Computed values

Calculations on BaMg6Ag4 in P-6m2, No. 187 ([11-20], [0001] shear strain component = +6.75%) with mBEEF yield a density of electronic states g(E) within roughly 0.4 eV on either side of the Fermi level of 0.508 states/eV per atom.
With vdW-DF2, we obtain for Sn4NO in I41md, No. 109 a density of electronic states g(E) within roughly 0.4 eV on either side of the Fermi level of 0.447 states/eV per atom.
Calculations on NiPd3Au3Al in C2 with PBEsol (remark: doubtful) yield a density of electronic states g(E) within roughly 0.4 eV on either side of the Fermi level of 0.533 states/eV per atom.
Calculations on Mn2Pt3Zn in P-3m1 (on the lattice of Mn2Co3Zn) with PBEsol yield a density of electronic states g(E) within roughly 0.4 eV on either side of the Fermi level of 0.802 states/eV per atom, a spin polarization near the Fermi level of -14.24 % and a maximum site-projected spin moment of 3.175 μ_B.
With AM05, we obtain for ordered TaMo0.5W0.5Co4 in P-4m2, No. 115 a density of electronic states g(E) within roughly 0.4 eV on either side of the Fermi level of 1.619 states/eV per atom.
Calculations on Re3Si2Te6 in P-31c, No. 163 with r2SCAN yield a density of electronic states g(E) within roughly 0.4 eV on either side of the Fermi level of 0.573 states/eV per atom.
Calculations on ordered Hf0.5Ti1.5Sn in P3m1, No. 156 with optB88-vdW yield a density of electronic states g(E) within roughly 0.4 eV on either side of the Fermi level of 0.904 states/eV per atom.
With r2SCAN, we obtain for NbV2W9 in Immm, No. 71 ([010], [001] shear strain component = +3.6%) a density of electronic states g(E) within roughly 0.4 eV on either side of the Fermi level of 0.428 states/eV per atom, an E(ε) − E(0) of 7.228 meV/atom and a shear stress component of 4.080 GPa.